Calculated properties

Compound & Symmetry & Case & Method & Remark & Result \\
\hline
NbCrNi$_{14}$ & P4/mmm, #123 & - & GGA-PBEsol & - & unit-cell parameter a 4.976 angstrom; cell parameter along the c axis 6.975 angstrom \\
BaGa$_3$Al & I4mm, #107 & (100) surface, 9.1 Å thin film & GGA-PBEsol & - & density of states within about 0.2 eV of the Fermi energy 0.535 states/eV per atom \\
Ca$_2$Cu$_4$GaSi$_3$ & P$\bar{4}$m2, #115 & neutral point defect V$_{\mathrm{Cu}}$ (site 3 of 3), 30-atom supercell & r²SCAN & - & average outward breathing displacement of the defect's nearest neighbours -0.048 angstrom; maximum host-atom displacement 0.284 angstrom \\
Ag$_2$MnI$_4$ & P$\bar{4}$2m, #111 & point defect Ga$_{\mathrm{Mn}}$, 1-in-4 replacement & optPBE-vdW & - & computed width of the largest electronic gap close to E$_F$ 0.864 eV; computed HOMO-LUMO gap 0.154 eV \\
Ag$_3$CuZn$_{12}$ & P4/mmm, #123 & point defect Cd$_{\mathrm{Zn}}$ (site 2 of 5), doped with 8.33% cadmium & r²SCAN & - & unit-cell parameter a 3.932 angstrom; cell parameter along the c axis 15.34 angstrom; mean dopant-site bond length (CN = 12) 2.846 angstrom; relative change in mean atomic volume 3.107 % \\
Rb2LiLuCl6 & Fm-3m & Se substituting for Cl, 16.7% Se & HSE06 & - & net spin magnetic moment per cell 1 μ_B; maximum spin magnetic moment on a single atom 0.521 μ_B \\
MgYPd & Pnma, #62 & (001) surface, 8.6 Å thin film & r²SCAN & - & nearest-neighbor distance averaged over all atoms 2.746 angstrom; vertical distance between the film's topmost and bottommost nuclei 7.119 angstrom; min. internuclear distance 2.663 angstrom \\
hollandite KCr$_4$O$_8$ & - & neutral point defect N$_{\mathrm{i}}$, 26-atom supercell & r2SCAN+rVV10 & - & density of states within about 0.4 eV of the Fermi energy 0.290 states/eV per atom; spin polarization near the Fermi level 98.24 %; net spin magnetic moment per cell 17 μ_B; maximum spin magnetic moment on a single atom 2.080 μ_B \\
In$_6$GaBi$_2$ & - & slab cut parallel to the (001) plane, ~8 Å thick, indexed on the ordered crystal's axes, outermost In replaced by Sn & r²SCAN & - & E$_{vac}$ − E$_F$ 3.92 eV \\
Hf$_2$IrSi$_2$ & C2/m, #12 & - & r2SCAN+SOC & - & density of states within about 0.4 eV of the Fermi energy 0.335 states/eV per atom \\
Sc2SnS4 & P4/mmm & - & PET-OMat-S (machine-learned potential) & - & bulk modulus 72 GPa \\
Sn$_{3}$Si$_{5}$ & Pm, no. 6 & erbium dopant on a tin site (site 1 of 3), 1 out of 12 & r²SCAN & doubtful & net spin magnetic moment per cell 2.881 μ_B; maximum spin magnetic moment on a single atom 2.779 μ_B \\
Ge3Si4C3 & Cm & neutral Ge vacancy (next to 4 Si), 30-atom cell, from the pure elements & HSE06 & doubtful: it includes the strain energy of another functional's geometry & E$_{form}$ 0.42 eV \\
Hf$_4$Ru$_7$Ge$_6$ & Im$\bar{3}$m, #229 & point defect Nb$_{\mathrm{Hf}}$, 1-in-8 replacement & PET-OMat-S (machine-learned potential) & - & substitutional energy 1.31 eV \\
Zr$_3$TiO$_8$ & P$\bar{4}$3m, #215 & point defect N$_{\mathrm{O}}$ (4-fold site), doped with 12.5% nitrogen & AM05 & - & net spin magnetic moment per cell 1 μ_B; maximum spin magnetic moment on a single atom 0.505 μ_B \\
YFe$_2$BSi & I4mm, #107 & (100) surface, 5.6 Å thin film & HSE06 & - & E$_{vac}$ − E$_F$ 3.96 eV \\